Computed values

| formula | space group | case | functional | CIELAB yellow-blue coordinate b* | chroma in the L*a*b* color space | α_sol (flat surface) [%] | visible light transmittance of a film 10 nm thick [%] | width of the photon-energy interval showing hyperbolic behaviour [eV] | polarization-dependent reflectance difference (532 nm) [points] |
|---|---|---|---|---|---|---|---|---|---|
| rhombohedral intermetallic Pt3CuAl8 | #166 | wavelength: 532, thickness: 10 | DFT (r2SCAN) | 24 | 24 | 21 | 50 | 0.00 | 15 |